DFT results

RbNaFe2Cl8 (C2/m) by r2SCAN+U+rVV10 → energy above hull (E_hull) 22 meV/atom, ρ_calc 2.40 g cm⁻³
C10H6Br2O2S3 (P-1) by r2SCAN+rVV10 → energy above hull (E_hull) 294 meV/atom, cohesive energy (E_coh) 4.80 eV atom⁻¹, ρ_calc 2.24 g cm⁻³